Calculated properties

Formula & System & Theory & Remark & Result \\
\hline
the reaction Mo((CH3)3CN)2(N(CH3)2)2* → Mo(CH3C(CH2)(CH3)N)((CH3)3CN)(N(CH3)2)2* + H* on Mo(321) precovered with 5.4 Si per nm² & 1.67 nm² cell & RPBE//rev-vdW-DF2 & - & E$_{TS}$ relative to the gas-phase reactant 1.16 eV \\
reaction Rh(acac)(cod)* → Rh(CH3C(O)CHC(CH2)O)(cod)* + H* on Rh(211) precovered with 7.9 NH per nm² & 1.78 nm² cell, acac: acetylacetonate, cod: 1,5-cyclooctadiene & r2SCAN+rVV10//rev-vdW-DF2 & the same calculation in rev-vdW-DF2 missed its lab check on clean surfaces' barriers; any barrier to entering the layer is left out; the slab's lower magnetic state isn't used & E$_{TS}$ relative to the gas-phase reactant -0.52 eV \\
reaction Ru(CH2CHCHCH2)(PhEt)* → Ru(CH2CHCHCH)(PhEt)* + H* on Ru(10-15) precovered with 5.9 CO per nm² & 1.69 nm² cell, PhEt: ethylbenzene & RPBE//rev-vdW-DF2 & any barrier to entering the layer is left out & E$_{TS}$ relative to the gas-phase reactant 0.73 eV \\
H$_2$O$_2$(ads) → 2 OH(ads) on Ir(111) with 9.7 preadsorbed O atoms per nm² & 1.03 nm² cell & r2SCAN+rVV10//rev-vdW-DF2 & the same calculation in rev-vdW-DF2 missed its lab check on clean surfaces' barriers; a structure isn't fully relaxed; the layer rearranges into a higher form than its reference, and a lower one may exist; the search may have missed a lower arrangement of the layer; any barrier to entering the layer is left out & E$_{TS}$ relative to the gas-phase reactant -0.35 eV \\
reaction Ru(C6H6)(chd)* → Ru(chd)* + C6H6* on Al-terminated RuAl(100) precovered with 22.3 Ru per nm² & 1.61 nm² cell, chd: 1,3-cyclohexadiene & optB88-vdW//rev-vdW-DF2 & the same calculation in rev-vdW-DF2 missed its lab check on clean surfaces' barriers; the saddle has no imaginary mode on a rigid slab; the program warned about an electronic state; the search may have missed a lower arrangement of the layer; an earlier saddle may be higher & E$_{TS}$ relative to the gas-phase reactant -6.60 eV \\
dissociation of adsorbed SiH$_2$I$_2$ into SiHI$_2$* and H* on Si-terminated NbSi$_2$(10-12) bearing 7.8 CH$_3$ per nm² & 1.53 nm² cell & rev-vdW-DF2 & this method missed its lab check on clean surfaces' barriers; the surface itself rearranges; the layer rearranges into a higher form than its reference, and a lower one may exist; may include a further rebuilding of the surface; any barrier to entering the layer is left out & E$_{TS}$ relative to the gas-phase reactant 0.69 eV \\
reaction Pt(CH3)3(Cp)* → Pt(CH2)(CH3)2(Cp)* + H* on Si-terminated PtSi(011) (axes b < a < c) precovered with 17.7 Pt per nm² & 1.58 nm² cell & RPBE//rev-vdW-DF2 & the barrier may be far too high, as the path may not begin at the reactant's lowest pose & E$_{TS}$ relative to the gas-phase reactant 0.57 eV \\
SiH$_3$N(CH$_3$)$_2$(ad) → SiH$_2$N(CH$_3$)$_2$(ad) + H(ad) on RuSi(110) (CsCl prototype, Ru/Si-terminated) with TMM precoverage 2.1 nm⁻² & 0.97 nm² cell, tmm: trimethylenemethane & rev-vdW-DF2 & this method missed its lab check on clean surfaces' barriers & E$_{TS}$ relative to the gas-phase reactant -1.51 eV; change in apparent activation energy relative to the clean surface, both measured from the gas phase 0.47 eV \\
decomposition of Al(C$_2$H$_5$)$_3$* to Al(C$_2$H$_5$)$_2$* + C$_2$H$_5$* on hfac-covered Al-terminated θ-CuAl$_2$(001) at 2.2 hfac/nm² & 1.83 nm² cell, hfac: hexafluoroacetylacetonate & r2SCAN+rVV10//rev-vdW-DF2 & the same calculation in rev-vdW-DF2 missed its lab check on clean surfaces' barriers; the barrier may be too high, as the path starts above the reactants' lowest state; the surface itself rearranges; counts from the reactant's rearranged layer; the top may be too high, as its layer is in a higher form than the reactant's; the search may have missed a lower arrangement of the layer; any barrier to entering the layer is left out; only an estimate, as no saddle converged & E$_{TS}$ relative to the gas-phase reactant -0.40 eV \\
decomposition of surface-bound TaI$_5$ to surface-bound TaI$_4$ and I on Si-terminated TaSi$_2$(10-12) bearing an I precoverage of 6.5 per nm² & 1.53 nm² cell & rev-vdW-DF2 & this method missed its lab check on clean surfaces' barriers; the surface itself rearranges; the search may have missed a lower arrangement of the layer; the barrier may be too low, as DFT didn't follow the whole path & E$_{TS}$ relative to the gas-phase reactant 0.51 eV \\
dissociation of adsorbed CH$_3$CH$_2$CH$_3$ into adsorbed CH$_3$CHCH$_3$ and H on Ni/Si-terminated NiSi(010) (b < a < c setting) & - & RPBE//rev-vdW-DF2 & - & E$_{TS}$ relative to the gas-phase reactant 1.74 eV \\